{"compound": "GeHgSe3", "space_group": "C222, orthorhombic", "method": "r2SCAN+rVV10, averaged at 300 K", "mean hole effective mass m_h* [m₀]": 0.85}
{"compound": "LaAlGe", "space_group": "P63/mmc", "method": "r²SCAN", "calculated density [g/cm3]": 5.58, "cohesive energy of the solid [eV/atom]": 4.58, "electronic DOS g(E_F) [per eV per atom]": 0.283}
{"compound": "barium bismuth telluride (Ba4Bi5Te3)", "space_group": "P4/mmm, tetragonal", "method": "r²SCAN", "calculated density [g/cm3]": 7.17, "energy relative to competing phases [meV atom⁻¹]": 171, "cohesive energy of the solid [eV/atom]": 3.29, "electronic DOS g(E_F) [per eV per atom]": 0.36}
{"compound": "orthorhombic TiNiSi", "space_group": "Pnma", "method": "r²SCAN", "charge-current spin polarization P_j (majority spin positive) [%]": 0.0, "ω_p,min over all directions [eV]": 0.86, "plasma frequency maximized over polarization directions [eV]": 1.22, "electron mean free path–resistivity product λρ_0 [10⁻¹⁶ Ω m²]": 112.7, "product of bulk resistivity and mean free path along the most favourable axis [10⁻¹⁶ Ω m²]": 81.8, "ρ_0λ along the worst transport axis [10⁻¹⁶ Ω m²]": 144.0}